Simulation summary

With r2SCAN, we obtain for LaRhGa [P-62m] a lattice parameter a of 7.232 Å, a lattice constant c of 4.134 Å, a theoretical density of 8.289 g/cm3, an average nearest-neighbor distance ⟨d_NN⟩ of 2.813 Å and a minimum nearest-neighbour distance of 2.651 Å. With r2SCAN, we obtain for Hg3ZnS2Se2 [Cmm2] a lattice parameter a of 8.330 Å, a unit-cell parameter b of 8.413 Å and a lattice constant c of 5.914 Å. With r2SCAN, we obtain for Ti substituting for Hf in YHfGe [P4/nmm] (1 in 8) a lattice parameter a of 4.158 Å, a lattice constant c of 7.839 Å, a mean dopant–neighbour distance over the 8 closest atoms of 2.885 Å and a volumetric strain based on volume per atom of -1.008 %. With HSE06, we obtain for Li4Cl3Br [Pm-3m] a lattice parameter a of 5.213 Å. Calculations on a Te substitutional on Zn in chalcopyrite zinc tin diphosphide (x_Te = 10%) with HSE06 yield a lattice parameter a of 5.719 Å, a lattice constant c of 11.43 Å, a mean dopant–neighbour distance over the 4 closest atoms of 2.811 Å and a volumetric strain based on volume per atom of 2.478 %. Calculations on a Co substitutional on P (site 2 of 2) in CdP2 (cadmium diphosphide) [No. 33] (on 1 of 16 sublattice sites) with r2SCAN yield a lattice parameter a of 9.904 Å, a unit-cell parameter b of 5.379 Å, a lattice constant c of 5.252 Å, a mean dopant–neighbour distance over the 2 closest atoms of 2.074 Å and a volumetric strain based on volume per atom of -0.320 %. Calculations on FeCoSi [No. 189] with r2SCAN yield a lattice parameter a of 5.918 Å and a lattice constant c of 3.375 Å. Calculations on a Rh substitutional on Zr in 1T-zirconium(IV) telluride (on 1 of 9 sublattice sites) with r2SCAN+D3(BJ) yield a lattice parameter a of 3.947 Å, a lattice constant c of 6.711 Å, a mean dopant–neighbour distance over the 6 closest atoms of 2.746 Å and a volumetric strain based on volume per atom of -1.940 %. Calculations on Mg7Sn [No. 139] with r2SCAN yield a lattice parameter a of 4.453 Å and a lattice constant c of 18.17 Å. Calculations on V substituting for W in Sr2CoWO6 [P21/c] (1 in 4) with r2SCAN yield a lattice parameter a of 5.544 Å, a unit-cell parameter b of 5.528 Å, a lattice constant c of 9.651 Å, a mean dopant–neighbour distance over the 6 closest atoms of 1.896 Å and a volumetric strain based on volume per atom of -2.207 %. Calculations on Pt substituting for Rh in Ba6RhPd2Au [R3] (1 in 4) with r2SCAN yield a lattice parameter a of 7.925 Å, a lattice constant c of 21.77 Å, a mean dopant–neighbour distance over the 7 closest atoms of 3.215 Å and a volumetric strain based on volume per atom of 0.892 %. With rVV10, we obtain for In2HfSe3 [No. 11] a lattice parameter a of 8.194 Å, a unit-cell parameter b of 3.915 Å, a lattice constant c of 10.70 Å, a theoretical density of 6.295 g/cm3, an average nearest-neighbor distance ⟨d_NN⟩ of 2.807 Å and a β angle of the conventional unit cell of 97.40 degrees. Calculations on a Bi substitutional on Te (next to 3 Ti) in a sheet of ordered Zr0.25Ti0.75Te2 (on 1 of 24 sublattice sites) with r2SCAN yield a lattice parameter a of 7.717 Å, a separation of the outermost nuclei along the surface normal of 3.588 Å, a mean dopant–neighbour distance over the 3 closest atoms of 2.893 Å and a change in the in-plane area per atom of 0.374 %. Calculations on an Ag substitutional on Mg in MgRh2Bi4 [No. 166] (on 1 of 4 sublattice sites) with r2SCAN yield a lattice parameter a of 4.507 Å, a lattice constant c of 29.10 Å, a mean dopant–neighbour distance over the 8 closest atoms of 2.982 Å and a volumetric strain based on volume per atom of -0.212 %. Calculations on Ta4C2N [No. 166] with r2SCAN yield a lattice parameter a of 3.139 Å, a lattice constant c of 30.17 Å, a theoretical density of 14.74 g/cm3, an average nearest-neighbor distance ⟨d_NN⟩ of 2.184 Å and a minimum nearest-neighbour distance of 2.161 Å. Calculations on an Al substitutional on Zn in RhPt2Zn4 [No. 139] (x_Al = 6.25%) with r2SCAN yield a lattice parameter a of 5.802 Å, a lattice constant c of 6.335 Å, a mean dopant–neighbour distance over the 12 closest atoms of 2.783 Å and a volumetric strain based on volume per atom of 0.028 %. With r2SCAN, we obtain for Sb substituting for Sn (next to 3 S, 2 Se and 1 Te) in Sn4S3Se2Te3 [Cm] (1 in 8) a lattice parameter a of 13.26 Å, a unit-cell parameter b of 8.064 Å, a lattice constant c of 7.732 Å, a mean dopant–neighbour distance over the 6 closest atoms of 2.745 Å and a volumetric strain based on volume per atom of 0.140 %. With r2SCAN, we obtain for a Ta substitutional on Nb (14-fold site) in Nb6CP2 [No. 12] (on 1 of 18 sublattice sites) a lattice parameter a of 10.46 Å, a unit-cell parameter b of 3.345 Å, a lattice constant c of 7.814 Å, a mean nearest-neighbor distance d_NN of the dopant site of 2.184 Å and a volumetric strain based on volume per atom of -0.069 %. With r2SCAN, we obtain for a Pt substitutional on Cu (site 2 of 4) in Pd2AuCu9 [No. 123] (on 1 of 36 sublattice sites) a lattice parameter a of 3.695 Å, a lattice constant c of 11.15 Å, a mean dopant–neighbour distance over the 12 closest atoms of 2.646 Å and a volumetric strain based on volume per atom of 0.746 %. Calculations on a Mn substitutional on Hg in cinnabar-type mercury(II) selenide (on 1 of 12 sublattice sites) with r2SCAN+rVV10 yield a lattice parameter a of 4.231 Å, a lattice constant c of 9.793 Å, a mean dopant–neighbour distance over the 2 closest atoms of 2.528 Å and a volumetric strain based on volume per atom of -1.696 %. Calculations on CrCo3 [P4/mmm] with r2SCAN yield a lattice parameter a of 2.453 Å and a lattice constant c of 7.262 Å. Calculations on Y2AgNi3Ge4 [C222] with r2SCAN yield a lattice parameter a of 5.793 Å, a unit-cell parameter b of 5.828 Å and a lattice constant c of 9.850 Å. Calculations on inverse spinel dimagnesium titanate [No. 74] with PBEsol yield a lattice parameter a of 5.932 Å, a unit-cell parameter b of 5.960 Å and a lattice constant c of 8.478 Å. With PBEsol, we obtain for a slab cut parallel to the (110) plane of Pd8Te (with a thickness of about 12 Å) a lattice parameter a of 3.990 Å, a unit-cell parameter b of 11.70 Å, an average nearest-neighbor distance ⟨d_NN⟩ of 2.710 Å and a separation of the outermost nuclei along the surface normal of 9.728 Å.